post-reactive complex for GaF3 + TiCl4 → GaClF2 + TiCl3F (ligand exchange, gas phase), spin multiplicity 1 by ωB97X-D3(BJ) => r(Ga–F) of the scissile bond 4.44 Å, Mayer bond index of the Ga-F bond that the reaction cleaves 0.00, r(Ti–Cl) of the scissile bond 4.66 Å, Mayer bond index of the Ti-Cl bond that the reaction cleaves 0.00, distance between the Ga and Cl atoms that become bonded in the reaction 2.11 Å, Mayer bond order of the Ga–Cl bond formed in the reaction 1.19
reactant complex (RC) for the ligand-exchange reaction GaF3 + AlH(CH3)2 → GaHF2 + Al(CH3)2F in the gas phase, spin multiplicity 1 by ωB97X-D3(BJ) => r(Ga–F) of the scissile bond 1.99 Å, Mayer bond index of the Ga-F bond that the reaction cleaves 0.39, r(Al–H) of the scissile bond 1.57 Å, Mayer bond index of the Al-H bond that the reaction cleaves 0.97, distance between the Ga and H atoms that become bonded in the reaction 3.79 Å, Mayer bond order of the Ga–H bond formed in the reaction 0.00
formation of Ga(SiF3)F2 from GaF3 and SiF2 via gas-phase insertion by ωB97X-D3(BJ) => Ga–F bond distance (reacting bond, first reactant) 1.73 Å, Mayer bond order (MBO) of the reactive Ga–F bond in the first reactant 1.06, net charge on the Ga atom in reactant 1 by Hirshfeld partitioning 0.83 e
the transition state of the gas-phase silylation GaF3 + Si2H6 → Ga(SiH3)F2 + SiH3F, singlet path by ωB97X-D3(BJ) => breaking gallium–fluorine bond distance 1.90 Å, Mayer bond order (MBO) of the Ga–F bond being broken 0.52, length of the breaking Si–Si bond 2.60 Å, Mayer BO (Si-Si, breaking) 0.63, d(Ga–Si) of the forming bond 2.47 Å, Mayer bond order (MBO) of the Ga–Si bond being formed 0.48
gaseous GaFCl2 by PBE0-D3(BJ) => R(Ga-F), central atom-ligand 1.725 Å, R(Ga-Cl), central atom-ligand 2.094 Å, IAO atomic charge at the Ga center 1.10 e, QTAIM charge on the central Ga 1.77 e